At the PBE0-D3(BJ)/SMD//B3LYP-D4 with no outer waters level, the substitution step from [GeF₂(OH)₂(H₂O)₂] + HF to [GeF₃(OH)(H₂O)₂] + H₂O in water (remark: not checked against measurements, and ωB97M-V/SMD's mean absolute error on binding constants is 8.1 log units) shows a log10 of the equilibrium constant at 25 °C of 6.2.
At the rev-vdW-DF2//r2SCAN+rVV10 level, the reaction MoF6 → MoF6* (between the inhibitors) at a full inhibitor layer of ethanol (bound by EtOH → C2H5O* + ½ H2; 6.7 per nm²) on clean TiN(100) surface (1.78 nm² supercell) (remark: not checked against measurements) shows a reaction energy (from the separated reactants to the adsorbed products) of -1.38 eV.
At the r2SCAN+rVV10 level, a free-standing HfO₂ slab (parent phase: polar orthorhombic Pca21, orientation: (010), cation layers: 6) (bulk P along [001], NH₃ surface density of 2 per 26 Å² on each of the two faces) (remark: not checked against measurements) shows a surface stress along the cell's 5.04 Å edge (positive if tensile) of -0.62 N/m, a surface stress perpendicular to the cell's 5.04 Å edge (positive if tensile) of -1.17 N/m and a magnitude of the shear surface stress along the cell's 5.04 Å edge of 0.00 N/m.
According to rev-vdW-DF2, the formation of Al(N(CH₃)₂)2Cl* and Ti(CH₃)Cl₂* from Al(N(CH₃)₂)2* and Ti(CH₃)Cl₃* on the Al termination of γ-TiAl(110) (remark: this method puts whole depositions too far uphill) has a reaction energy (each species adsorbed separately) of 0.15 eV.
At the r2SCAN + one-dimensional multiphonon theory with HSE06 coupling level, vanadium substituting for gallium in IGZO (space group #10) (cation-ordered structure, total magnetic moment 0 μB for q = +2 and 1 μB for q = +1) (remark: depends on where the coupling is taken; such values missed their lab check badly, and real capture can be far faster) shows a direct multiphonon capture cross-section at 300 K (hole capture at charge +1) of 8.3e-21 cm².
At the ωB97M-V//ωB97X-D3(BJ) level, the gas-phase dissociation FeCp(CO)⁺ → FeCp + CO⁺ (remark: not checked against measurements; a ground state's spin is unsure) shows a dissociation energy at 0 K of 8.96 eV.
According to HSE06-D3(BJ)//r2SCAN+rVV10, the reaction O-H* + (O)2GaMe* → (O)3Ga* + CH4 (later ligand exchange; following O-H* + GaMe3 → O-GaMe2* + CH4 and then O-H* + O-GaMe2* → (O)2GaMe* + CH4; the grafted Ga is bonded to two O and two OH of the surface) on hydroxylated β-Ga₂O₃(010) surface (5.8 terminal OH nm⁻², 5.8 bridging OH nm⁻²) (1.37 nm² surface cell) (remark: r2SCAN+rVV10 missed its lab check on barriers) has an activation barrier of 1.61 eV and a reverse barrier (from the adsorbed products) of 1.21 eV.
According to HSE06 (relaxed in HSE06), a single H substituting for one O in amorphous In–Ga oxide of composition In:Ga = 1:2 (remark: a learned potential made the glass; not checked against measurements; leaves out levels buried in the valence band; some of its traps are shallow in r2SCAN, and may ionise in a larger cell) has a standard deviation over sites of the filled Kohn-Sham defect level (charge -1) of 0.25 eV.